Simulation summary

crystal & symmetry & system & method & electronic band gap used (HSE06 hybrid functional, spin-orbit effects included) [eV] \\
\hline
PtRb2Se2 & Immm & temperature: 300, bands: hse06, carriers: holes, doping: 19 & r2SCAN's bands fitted to HSE06's (with spin-orbit coupling) & 2.06 \\
ScLiTe2 & R-3m & temperature: 600, bands: hse06, carriers: electrons, doping: 19 & r2SCAN's bands fitted to HSE06's (with spin-orbit coupling) & 0.87 \\
ZnBe2S3 & Pmn21 & temperature: 300, bands: hse06, carriers: holes, doping: 19 & r2SCAN's bands fitted to HSE06's (with spin-orbit coupling) & 3.67 \\
BaCdAsI & P-3m1 & temperature: 300, bands: hse06, carriers: electrons, doping: 19 & r2SCAN's bands fitted to HSE06's (with spin-orbit coupling) & 1.09 \\
ZnCdTe2 & P-4m2 & temperature: 300, bands: hse06, carriers: electrons, doping: 19 & r2SCAN's bands fitted to HSE06's (with spin-orbit coupling) & 1.51 \\
CuLi3S2 & P-4m2 & temperature: 300, bands: hse06, carriers: holes, doping: 19 & r2SCAN's bands fitted to HSE06's (with spin-orbit coupling) & 3.36 \\
Na2ZrS3 & C2/m & temperature: 300, bands: hse06, carriers: holes, doping: 19 & r2SCAN's bands fitted to HSE06's (with spin-orbit coupling) & 2.68 \\
PdCl2 & C2/m & temperature: 300, bands: hse06, carriers: holes, doping: 19 & r2SCAN's bands fitted to HSE06's (with spin-orbit coupling) & 2.21 \\
In3SbTe3 & R3m & temperature: 300, bands: hse06, carriers: holes, doping: 19 & r2SCAN's bands fitted to HSE06's (with spin-orbit coupling) & 0.93 \\